β-Ga2O3 [C2/m], Mg on Ga's site, on the 4i site with 6 O neighbours at a mean 2.00 Å by HSE (remark: the host's gap may be too narrow; not checked against measurements) -> (−/+) transition level above the valence band 0.85 eV, (−/+) transition level below the conduction band 3.36 eV
alpha-quartz silica [P3221], Al_Si–N_O center, most stable geometry for each charge state by r²SCAN (remark: the pair may not be bound; not checked against measurements) -> (−/0) acceptor level above the valence band 2.24 eV, pressure derivative of the (0/-1) level position above the valence-band maximum -13 meV/GPa, shift per unit pressure of the (0/-1) trap depth measured from the conduction band edge, E_C − E_T 106 meV/GPa
ferroelectric orthorhombic hafnium oxide, Al_Hf–Ti_Hf center, most stable geometry for each charge state by HSE (remark: the pair may not be bound; not checked against measurements) -> (3−/2−) triple acceptor level above the valence band 5.31 eV, pressure derivative of the (-2/-3) level position above the valence-band maximum 23 meV/GPa, shift per unit pressure of the (-2/-3) trap depth measured from the conduction band edge, E_C − E_T -14 meV/GPa
bixbyite indium oxide [Ia-3], N_O–Zn_In center, most stable geometry for each charge state by DD-r2SCAN (remark: not checked against measurements) -> (3+/4+) transition level above the valence band 1.09 eV, pressure derivative of the (+4/+3) level position above the valence-band maximum -34 meV/GPa, shift per unit pressure of the (+4/+3) trap depth measured from the conduction band edge, E_C − E_T 70 meV/GPa
cubic scandium oxide, Fe_Sc center, at the 8a Wyckoff position with 6 O nearest neighbours, average distance 2.12 Å by r2SCAN with HSE06 band edges (remark: less sure for a partly filled d or f shell; the host's gap may be too narrow; this method missed its lab check) -> (−/0) acceptor level above the valence band 3.64 eV, (−/0) acceptor level below the conduction band 2.05 eV
corundum (alumina), F_O–Zr_Al center, most stable geometry for each charge state by DD-r2SCAN (remark: the spin is unsure; not checked against measurements) -> (0/+) donor level above the valence band 7.81 eV, pressure derivative of the (+1/0) level position above the valence-band maximum 18 meV/GPa, shift per unit pressure of the (+1/0) trap depth measured from the conduction band edge, E_C − E_T 32 meV/GPa
Al1 In1 P2 [P-4m2], Re_Al center by G₀W₀@r2SCAN + r2SCAN relaxation energies (remark: spin-orbit coupling matters here, and is left out; less sure for a partly filled d or f shell; not converged with the cell's size; not checked against measurements) -> (0/+) donor level above the valence band 0.90 eV, (−/0) acceptor level above the valence band 1.92 eV
phosphorus occupying one sulfur site in a single layer of 2H-WS2 in vacuum with both in-plane lattice constants expanded by 4% by dielectric-dependent range-separated hybrid r2SCAN (remark: such values missed their lab check) -> (−/0) acceptor level above the valence band 0.86 eV, (−/0) acceptor level below the conduction band 1.05 eV, ε(0/-1) − E_vac -5.31 eV
Pb2ZrTiO6 [R3m], interstitial Cr by DD-RSH-CAM (remark: a lower state may be missing; less sure for a partly filled d or f shell; a less sure level; this method missed its lab check) -> (0/+) donor level above the valence band 3.43 eV, (0/+) donor level below the conduction band 0.99 eV
HZO (HfZrO4) [P-1], Co_Hf center, alloy with an ordered atomic arrangement by r2SCAN with HSE06 band edges (remark: less sure for a partly filled d or f shell; the host's gap may be too narrow; this method missed its lab check) -> (0/+) donor level above the valence band 0.87 eV, (0/+) donor level below the conduction band 4.51 eV, (−/0) acceptor level above the valence band 1.39 eV, (−/0) acceptor level below the conduction band 3.99 eV, (2−/−) double acceptor level above the valence band 2.37 eV, (2−/−) double acceptor level below the conduction band 3.01 eV
Cu2O [Pn-3m], interstitial H, net spin 1 μB at charge 0 and 0 μB at charge -1, in a metastable form at charge -1 by HISS (remark: this method missed its lab check) -> (−/0) acceptor level above the valence band 1.99 eV, (−/0) acceptor level below the conduction band 0.86 eV
4H-silicon carbide, Al_C center, k configuration on the C sublattice, M(q = +4) = 1 μ_B, M(q = +3) = 2 μ_B by DD-r2SCAN (remark: it has rearranged away from the named sites; the spin is unsure) -> (3+/4+) transition level above the valence band 0.48 eV, (3+/4+) transition level below the conduction band 3.03 eV
Mg1 Se4 Zn3 [P-43m], Ir_Mg center, alloy with an ordered atomic arrangement by r2SCAN with HSE06 band edges (remark: spin-orbit coupling matters here, and is left out; less sure for a partly filled d or f shell; the host's gap may be too narrow) -> (+/2+) double donor level above the valence band 0.45 eV, (+/2+) double donor level below the conduction band 2.19 eV, (0/+) donor level above the valence band 0.97 eV, (0/+) donor level below the conduction band 1.67 eV, (−/0) acceptor level above the valence band 2.33 eV, (−/0) acceptor level below the conduction band 0.31 eV
InAl3P4 [P-43m], interstitial C, an ordered alloy by HSE (remark: a lower state may be missing; a charge may not be stable; the host's gap may be too narrow; this method missed its lab check) -> (+/2+) double donor level above the valence band 0.16 eV, (+/2+) double donor level below the conduction band 2.24 eV, (2−/−) double acceptor level above the valence band 2.39 eV, (2−/−) double acceptor level below the conduction band 0.01 eV
rutile stannic oxide [P4$_2$/mnm, No. 136], substitutional Re on the Sn site, spin-polarized, total moment 1 μB at charge state +2 and 2 μB at charge state +1 by DD-r2SCAN -> (+/2+) double donor level above the valence band 2.12 eV, (+/2+) double donor level below the conduction band 1.87 eV
rhombohedral barium titanate, Pb_Ti center by r2SCAN with HSE06 band edges (remark: spin-orbit coupling matters here, and is left out; the host's gap is unsure) -> (2−/0) transition level above the valence band 2.90 eV, (2−/0) transition level below the conduction band 1.06 eV
zircon-type hafnium silicate, N_i center by DD-RSH-CAM (remark: a lower state may be missing; this method missed its lab check) -> (−/0) acceptor level above the valence band 4.33 eV, (−/0) acceptor level below the conduction band 4.56 eV, (3−/−) transition level above the valence band 6.11 eV, (3−/−) transition level below the conduction band 2.78 eV
trigonal yttrium oxyfluoride, P_O center by DD-RSH-CAM (remark: the host's gap may be too wide; this method missed its lab check) -> (+/5+) transition level above the valence band 4.38 eV, (+/5+) transition level below the conduction band 4.14 eV
3C-gallium phosphide, Pd_i center by HSE (remark: a lower state may be missing; less sure for a partly filled d or f shell; a charge may not be stable; this method missed its lab check) -> (0/+) donor level above the valence band 0.10 eV, (0/+) donor level below the conduction band 2.16 eV
α-SnO [P4/nmm], Al on Sn's site by DD-RSH-CAM + a hydrogenic model with r2SCAN's band mass (remark: an unsure finite-size correction; the host's gap may be too wide; this method missed its lab check) -> (0/+) donor level above the valence band 0.55 eV
ferroelectric lithium tantalate [R3c], Pt_i center by G₀W₀@r2SCAN + r2SCAN relaxation energies (remark: a lower state may be missing; spin-orbit coupling matters here, and is left out; less sure for a partly filled d or f shell; an unsure finite-size correction; the carriers may be the host's own; a charge may not be stable; the host's gap is unsure; the guest may have taken a host atom's site; not converged with the cell's size; not checked against measurements) -> (4+/5+) transition level above the valence band 0.48 eV
cubic lanthanum oxide, Au_i center by r2SCAN with HSE06 band edges (remark: a lower state may be missing; spin-orbit coupling matters here, and is left out; less sure for a partly filled d or f shell; r2SCAN misplaces the host's 4f levels; the carriers may be the host's own; the host's gap may be too narrow) -> (+/3+) transition level above the valence band 1.15 eV, (+/3+) transition level below the conduction band 3.77 eV
β-silicon nitride, C_Si center, total spin moment of 1 μB in the -1 charge state and 0 μB in the -2 charge state by r²SCAN (remark: one charge is never the lowest (negative U); this method missed its lab check) -> (2−/−) double acceptor level above the valence band 3.63 eV, (2−/−) double acceptor level below the conduction band 1.36 eV
wurtzite aluminum nitride [P63mc], Sb_N center, spin-polarized, total moment 1 μB at charge state +5 and 0 μB at charge state +4, not the lowest-energy structure but a metastable one at charge state +4 by HISS (remark: one charge is never the lowest (negative U); the spin is unsure; an unsure charge correction; this method missed its lab check) -> (4+/5+) transition level above the valence band 1.19 eV, (4+/5+) transition level below the conduction band 5.43 eV
silicon-I, Zn_Si–Fe_i center, most stable geometry for each charge state by DD-r2SCAN -> (−/0) acceptor level above the valence band 0.70 eV, pressure derivative of the (0/-1) level position above the valence-band maximum -11 meV/GPa, shift per unit pressure of the (0/-1) trap depth measured from the conduction band edge, E_C − E_T -6 meV/GPa
additional nickel atom in the amorphous AlN matrix, average of the lowest-energy sites of the cells by HSE06 on r2SCAN geometries (remark: not checked against measurements; a learned potential made the glass) -> (+/2+) double donor level above the valence band 0.82 eV, (0/+) donor level above the valence band 2.00 eV
interstitial Ir in organosilicate glass (SiCOH) with CH2 making up a quarter of the inter-silicon bridges, average of the lowest-energy sites of the cells by r²SCAN (remark: not checked against measurements; the glass is a bond-switching model) -> (0/+) donor level above the valence band 2.11 eV, (−/0) acceptor level above the valence band 3.22 eV
Al7 B1 N8 [Cm], W_i center, alloy with an ordered atomic arrangement by HSE (remark: a lower state may be missing; spin-orbit coupling matters here, and is left out; less sure for a partly filled d or f shell; a charge may not be stable; the carriers may be the host's own; the host's gap may be too narrow; this method missed its lab check) -> (2−/−) double acceptor level above the valence band 4.61 eV, (2−/−) double acceptor level below the conduction band 0.43 eV, (3−/2−) triple acceptor level above the valence band 5.03 eV, (3−/2−) triple acceptor level below the conduction band 0.01 eV
monoclinic ZrO2 [P21/c], Sc on Zr's site next to a vacancy of O, in its lowest form at each charge by HSE (remark: its two charges lie on unlike sites or axes; not checked against measurements) -> (−/0) acceptor level above the valence band 4.50 eV, pressure derivative of the (0/-1) level position above the valence-band maximum 5 meV/GPa, shift per unit pressure of the (0/-1) trap depth measured from the conduction band edge, E_C − E_T -9 meV/GPa
wurtzite gallium nitride [P63mc], Ge_Ga–V_N center, total spin moment of 1 μB in the +1 charge state and 0 μB in the 0 charge state by HSE -> (0/+) donor level above the valence band 2.47 eV, (0/+) donor level below the conduction band 0.74 eV
rutile (titanium dioxide), Mg_Ti center, spin-polarized, total moment 0 μB at charge state 0 and 1 μB at charge state -1, not the lowest-energy structure but a metastable one at charge state -1 by HISS (remark: the same atoms are lower as another defect; one charge is never the lowest (negative U); depends on the cell's size; this method missed its lab check) -> (−/0) acceptor level above the valence band 3.24 eV, (−/0) acceptor level below the conduction band 0.91 eV
Cr adatom on free-standing monolayer black phosphorus by rev-vdW-DF2 (remark: depends on the cell's size; the same atoms are lower as another defect; such values missed their lab check) -> (−/0) acceptor level above the valence band 0.96 eV, (−/0) acceptor level below the conduction band -0.18 eV, ε(0/-1) − E_vac -4.20 eV